Simulation summary

When PdAgSb4 (space group P4/mmm, tetragonal) is calculated with DFT-PBEsol, the average DOS within approximately ±0.4 eV of the Fermi level is 0.422 states/eV per atom.